Q: What does transition-state theory on rev-vdW-DF2//r²SCAN+rVV10 give for pentakis(dimethylamido)tantalum adsorbed on a full inhibitor layer of aniline (bound by aniline → C6H6N* + ½ H2; 3.9 per nm²) on bare c-TaN(100) (distorted) (10 Pa gas pressure, 1.54 nm² cell) (remark: not checked against measurements; its electronic state is in doubt; the ideal slab's distortion is peculiar to this cell; with estimated vibrations)?
A: The log10 of the equilibrium fractional coverage of the molecular (non-dissociated) precursor state at 250 °C, ignoring its reactions is -10.9.

Q: What does transition-state theory on rev-vdW-DF2//r²SCAN+rVV10 give for RuO4 adsorbed on a full inhibitor layer of (dimethylamino)dimethyl(octyl)silane (bound by SiMe2(nOct)(NMe2) → SiC12H28N* + ½ H2; 1.9 per nm²) on clean Ru(0001) surface (10 Pa gas pressure, 1.57 nm² cell) (remark: not checked against measurements; the adsorbed precursor is ionized, so this holds only at about one per cell; the inhibitors move aside, over an unknown barrier; with estimated vibrations)?
A: The log10 of the equilibrium fractional coverage of the molecular (non-dissociated) precursor state at 250 °C, ignoring its reactions is -3.4.